DFT results

At the r2SCAN+rVV10 and r2SCAN level, AgAlTeSe (I2_12_12_1) (remark: signs depend on the cell's orientation) shows a piezoelectric strain tensor component d14 of 12.7 pC/N, a piezoelectric strain tensor component d25 of 12.3 pC/N and a piezoelectric strain tensor component d36 of 2.3 pC/N.
At the DFT-r2SCAN level, Li3GdSb2 (P-3m1) shows a mean on-site force constant Φii of Li of 40 N/m, a mean on-site force constant Φii of Gd of 83 N/m and a mean on-site force constant Φii of Sb of 90 N/m.
At the HSE06 with spin–orbit coupling level, hole transport in Cd2OTe (I-42d) shows a thermoelectric power at 600 K and a carrier density of 1e+18 cm⁻³ of -127 uV/K, a thermoelectric power at 600 K and a carrier density of 1e+19 cm⁻³ of 486 uV/K, a thermoelectric power at 600 K and a carrier density of 1e+20 cm⁻³ of 341 uV/K and a thermoelectric power at 600 K and a carrier density of 1e+21 cm⁻³ of 149 uV/K.
Experimentally, Sr5(PO4)3F (P63/m) has a refractive index of 1.63 (hexagonal, single crystal, average index). At the DFT-HSE06 level, Sr5(PO4)3F (P63/m) shows a high-frequency dielectric constant ε∞ of 2.62, an index of refraction of 1.62, a birefringence of 0.005, an electronic zero-frequency reflectivity R(0) of 0.056 and an electronic dipole polarizability of 25.0 Å³ per formula unit.
According to DFT-r2SCAN, Cr2VS4 (C2/m) (remark: without LO-TO splitting) has a maximum zone-center phonon frequency (no LO-TO splitting) of 381 1/cm.
At the r2SCAN+rVV10 and r2SCAN level, Ga2Se3 (I4_1md) shows a peak electromechanical coupling k² of the shear thickness mode of 0.4 %, a maximum e31,f of 0.10 C/m² and a max. energy harvesting FoM of 0.17 GPa.
At the DFT-r2SCAN level, Ba2YAlO5 (P2_1/c) (T = 300 K) shows an a-axis κph within one 100 nm crystallite of 1.5 W m⁻¹ K⁻¹, a lattice thermal conductivity along the b axis within a single 100 nm grain of 1.8 W m⁻¹ K⁻¹ and a lattice contribution to the thermal conductivity along c within one grain of size 100 nm of 1.4 W m⁻¹ K⁻¹.
At the r2SCAN+U level, βII-Li2FeSiO4 (T = 600 K) shows a phonon frequency below which 50% of the heat is carried of 71 1/cm and a phonon frequency below which 90% of the heat is carried of 207 1/cm.
At the r2SCAN+rVV10 level, Ga4GeSb2Te (I-42m) shows a one-dimensional rms displacement of Ga atoms at 0 K of 0.046 Å, a one-dimensional rms displacement of Ge atoms at 0 K of 0.043 Å, a one-dimensional rms displacement of Sb atoms at 0 K of 0.038 Å and a one-dimensional rms displacement of Te atoms at 0 K of 0.038 Å.
At the DFT-r2SCAN level, InPO4 (I41/amd) shows an In phonon band center of 166 1/cm, a P phonon band center of 638 1/cm and an O phonon band center of 510 1/cm.
According to r2SCAN with spin–orbit coupling, hole transport in ZrAsO4 (Cm) has a thermoelectric power at 300 K and a carrier density of 1e+18 cm⁻³ of 721 uV/K, a thermoelectric power at 300 K and a carrier density of 1e+19 cm⁻³ of 522 uV/K, a thermoelectric power at 300 K and a carrier density of 1e+20 cm⁻³ of 325 uV/K and a thermoelectric power at 300 K and a carrier density of 1e+21 cm⁻³ of 138 uV/K.
At the DFT-r2SCAN level, CuPN2 (I-42d) (at 600 K) shows an a-axis phonon thermal conductivity κph of 5.7 W m⁻¹ K⁻¹, a κph ∥ b of 5.7 W m⁻¹ K⁻¹ and a κL along c of 7.5 W m⁻¹ K⁻¹.